Simulation summary

When monoclinic Ga2SeTeS (space group Cc) is calculated with BLYP, the electron effective mass is 0.16 m_e.